{"compound": "Pt2Ni5", "space_group": "I4/mmm", "method": "LDA", "remark": "doubtful: it includes the strain energy of another functional's geometry", "heat of formation [eV atom⁻¹]": 0.04}
{"compound": "FeBaP", "space_group": "P4/nmm", "system": "(100) facet, t_film = 11.4 Å", "method": "r2SCAN", "DOS within ~0.2 eV of EF [states/eV per atom]": 0.889}
{"compound": "La3NTeSe", "space_group": "P21/m", "system": "(110) facet, t_film = 7.6 Å", "method": "PET-OMat-S (machine-learned potential)", "surface formation energy [J m-2]": 0.60}
{"compound": "Y4ScSe4", "space_group": "I4/m", "method": "SevenNet-l3i5 (machine-learned potential)", "remark": "without LO-TO splitting", "ω_max(Γ) [1/cm]": 216}
{"compound": "CrN2", "space_group": "P-6m2", "system": "(11-20) facet, t_film = 5.4 Å", "method": "r2SCAN", "remark": "doubtful", "average nearest-neighbor distance [Å]": 1.502, "z_max − z_min of the slab's atomic positions [Å]": 4.152, "minimum nearest-neighbour distance [Å]": 1.236}
{"compound": "Hg2CdS3", "space_group": "Cc", "system": "(010) facet, t_film = 12.4 Å", "method": "HSE06", "surface formation energy [J m-2]": 0.29}
{"compound": "RuMnNbTi", "space_group": "P4mm", "system": "(110) facet, t_film = 10.7 Å", "method": "PBEsol", "E_vac − EF [eV]": 4.58}
{"compound": "Ga2In5P5As2", "space_group": "Imm2", "system": "substitutional Sb on the As site (next to 4 In), site fraction 1/4", "method": "r2SCAN", "substitution energy E_sub [eV]": 0.69}